First-principles data

According to r2SCAN shifted to the HSE06 gap, orthorhombic magnesium cadmium neptunium oxide (MgCdNp₂O₈) (Cmmm, no. 65) has an onset of direct absorption at 1 per μm of 4.07 eV, a calculated onset above band gap of 0.88 eV, an onset of direct absorption at 10 per μm of 4.28 eV, a direct absorption at 589 nm of 0.00 per μm and an efficiency of an ideal solar cell 0.5 μm thick by direct absorption of 0.5 %.
According to r2SCAN+rVV10, Y5NiBi2 (Pnma) has a magnetisation of 0.063 T and a spin polarisation at Fermi level of 34 %.
At the r2SCAN level, triclinic KEu(SO₄)F (P-1, no. 2) shows a formation energy of -2.51 eV per atom.
At the r2SCAN+SOC level, orthorhombic strontium cadmium oxide (Sr₃CdO₄) (Cmmm, no. 65) shows a valence spin splitting of 0.00 meV, a valence spin splitting coefficient α of 0.00 eV Å, a conduction spin splitting of 0.00 meV and a conduction spin splitting coefficient α of 0.00 eV Å.
At the r2SCAN level, tetragonal V-Fe-Pt compound VFePt₆ (P4/mmm, no. 123) shows a shear modulus of 105 GPa, a Young's modulus of 276 GPa, a Poisson ratio of 0.32, a density of 18 g/cm³, a hydrostatic bulk modulus of 253 GPa and a universal anisotropy index of 0.31.
According to r2SCAN+SOC, KSeO2Cl (P21/m) has a valence spin splitting of 0.00 meV, a valence spin splitting coefficient α of 0.00 eV Å, a conduction spin splitting of 0.00 meV and a conduction spin splitting coefficient α of 0.00 eV Å.
At the r2SCAN level, triclinic magnesium silicide (MgSi) (P-1, no. 2) shows a mean interband ε2 from 800 to 2500 nm of 24.
At the r2SCAN level, PtTl2 (I4/mcm) shows a formation energy of -0.10 eV per atom.
According to r2SCAN, monoclinic cadmium diphosphide (P2₁/c, no. 14) has an elastic constant (C46) of 4.8 GPa.
According to r2SCAN, monoclinic magnesium platinum silicide (Mg₂PtSi₂) (C2/m, no. 12) has a mean Bader charge (Mg) of 1.62 e, a mean Bader charge (Pt) of -2.35 e and a mean Bader charge (Si) of -0.45 e.
According to r2SCAN+rVV10, SbICl4 (P1) has a distance to the next valence band of 0.38 eV.
At the r2SCAN level, tetragonal Hf-Ni-Ir compound HfNiIr₂ (P4/mmm, no. 123) shows a volume of 14.5 Å³ per atom.
According to r2SCAN+rVV10, orthorhombic sodium silver copper chloride (Na₂AgCuCl₄) (Pmn2₁, no. 31) has an electrons per atom (filled shells, Ag 4d) of 9.9, a band centre from the valence band top (filled shells, Ag 4d) of -3.11 eV, an electrons per atom (filled shells, Cu 3d) of 9.8, a band centre from the valence band top (filled shells, Cu 3d) of -0.60 eV, an electrons per atom (filled shells, Cl 3p) of 5.7 and a band centre from the valence band top (filled shells, Cl 3p) of -4.05 eV.
At the r2SCAN level, cubic Zn-Ga compound Zn₇Ga (Fm-3m, no. 225) shows a colour CIELAB (L*) of 96, a colour CIELAB (a*) of -2, a colour CIELAB (b*) of 11 and a colour CIELAB (C*) of 11.
At the r2SCAN+rVV10 shifted to the HSE06 gap level, tetragonal K₂MnGeTe₄ (I-42m, no. 121) shows a refractive index at 589 nm (across c) of 3.06 and a refractive index at 589 nm (along c) of 3.65.
According to r2SCAN, tetragonal scandium nickel phosphide (ScNi₂P₂) (I4/mmm, no. 139) has a formation energy of -1.01 eV per atom.